Simulation summary

Tl2CdTaS2 (space group R3m) / r2SCAN+rVV10 / E_form: -0.63 eV per atom
RbScF3 (space group R-3m) / DFT (r2SCAN) / E_form: -3.35 eV per atom
ordered In0.75Ga0.25Se (space group P3m1) / DFT (r2SCAN) / E_form: -0.66 eV per atom
La2Ni2In (space group P4/mbm) / DFT (r2SCAN) / E_form: -0.44 eV per atom
Ni3In2Sb (space group P6/mmm) / DFT (r2SCAN) / E_form: -0.17 eV per atom
NaLiMo2O2Br2F8 (space group P-1) / r2SCAN+rVV10 / E_form: -2.44 eV per atom
LiSr6CoTa4O18 (space group P-3) / r2SCAN+rVV10 / E_form: -3.16 eV per atom
MgV3O6 (space group P1) / r2SCAN+U / E_form: -2.54 eV per atom
Ni2InP (space group Pmmn) / DFT-PBEsol / E_form: -0.45 eV per atom
DyTa3Se6 (space group P6322) / r2SCAN+rVV10 / E_form: -1.23 eV per atom
Mg2Sb3(BF4)4F9 (space group P3) / r2SCAN+rVV10 / E_form: -3.02 eV per atom
2H-TaTe2 / r2SCAN+D4 / E_form: -0.41 eV per atom
SrMn2O3 (space group Cmc21) / r2SCAN+U / E_form: -2.31 eV per atom
CaTi4O8 (space group P-1) / r2SCAN+U / E_form: -3.23 eV per atom
defect pyrochlore CsW2O6 / r2SCAN+rVV10 / E_form: -2.38 eV per atom
TiW2O6 (space group P42/mnm) / r2SCAN+U / E_form: -2.41 eV per atom
VReB2 (space group Amm2) / DFT (r2SCAN) / E_form: -0.62 eV per atom
Cu3O4 (space group P4/mnc) / r2SCAN+U / E_form: -0.58 eV per atom
Ca2Co11O22 (space group P-1) / r2SCAN+U / E_form: -1.28 eV per atom
IrSiTe3 (space group R-3) / HSE06+D3 / E_form: -0.30 eV per atom
Ta4CoSi (space group P4/nbm) / DFT (r2SCAN) / E_form: -0.45 eV per atom
TlBaLaSi3O9 (space group P-1) / DFT (r2SCAN) / E_form: -3.04 eV per atom
NiPt2O6 (space group C2/c) / r2SCANh / E_form: -0.63 eV per atom
Rb3Ba2W2O8(AsO4) (space group P21/m) / r2SCAN0 / E_form: -2.42 eV per atom
CsSr2LaNi8P8 (space group P4mm) / DFT (r2SCAN) / E_form: -0.84 eV per atom
GeC3F (space group P-3m1) / DFT (r2SCAN) / E_form: -0.57 eV per atom
Ni5Si3 (space group C2/c) / DFT (r2SCAN) / E_form: -0.49 eV per atom
BaTe2O4F2·H2O (space group C2/c) / r2SCAN+rVV10 / E_form: -1.85 eV per atom
KMn2FeO6 (space group Cmcm) / r2SCAN+U / E_form: -1.89 eV per atom
Cr2TiV2O10 (space group Pc) / r2SCAN+U / E_form: -2.50 eV per atom
CsRb2Ca2VMo2O12 (space group C2/c) / DFT (r2SCAN) / E_form: -2.59 eV per atom
LiFeTi2O6 (space group R3) / r2SCAN+U / E_form: -2.75 eV per atom